{"formula": "non-crystalline Ga-Zn oxide of metal composition Ga:Zn = 1:1", "case": "defect-free, melt-quenched sample 8", "xc": "HSE06 ΔSCF on r2SCAN geometries", "remark": "such values missed their lab check; a learned potential made the glass", "change in the mean core-level separation Eb(O 1s) − Eb(Ga 2p) compared with the β-Ga₂O₃ crystal [eV]": -0.24, "change in the mean O 1s − Zn 2p binding energy difference relative to crystalline ZnO [eV]": -0.17}
{"formula": "non-crystalline Ga-Zn oxide of metal composition Ga:Zn = 1:5", "case": "defect-free, melt-quenched sample 4", "xc": "LAK ΔSCF on r2SCAN geometries", "remark": "such values missed their lab check; a learned potential made the glass", "change in the mean core-level separation Eb(O 1s) − Eb(Ga 2p) compared with the β-Ga₂O₃ crystal [eV]": -0.16, "change in the mean O 1s − Zn 2p binding energy difference relative to crystalline ZnO [eV]": -0.28}